We ran HSE06 on MnBiSbO₆ [P312] (remark: doubtful: the cell and its end members may not have kept one structure) and found that its enthalpy of mixing ΔH_mix from the P3̄1m end members MnSb₂O₆ and MnBi₂O₆ is 6.385 meV/atom.